First-principles data

BiCoGeO₅ in Pm / r²SCAN+U+rVV10 / mean atomic volume 12 Å3/atom
Cu2SiO4 in P42/nnm / r²SCAN+U+rVV10 / mean atomic volume 11 Å3/atom
Ti₂GeO₆ in P4₂/mnm / HSE06 / theoretical E_g 3.0 eV
MnFeAl in I4mm, double counting: fixed, kelvin: 600 / r²SCAN+DMFT at 600 K with a fixed double counting, paramagnetic / DMFT gap in the paramagnetic phase 0.0 eV / maximum instantaneous local moment along a single axis (DMFT) 2.97 μ_B
Ge₂WO₅ in Cc / r²SCAN+rVV10 / formation enthalpy -1.8 eV/atom
Zn₃AuInO₅ (112̄1) surface in P3m1 / r²SCAN (remark: may be polar) / E_surf 1.3 J/m2
LiAgGeO₂ in P1 / r²SCAN / theoretical E_g 0.0 eV
NbO₂F (niobium dioxyfluoride) in Pc / r²SCAN / ρ 4.02 g cm⁻³ / E_coh 6.31 eV/atom [measured: NbO2F (Pm-3m): density 4 g/cm³]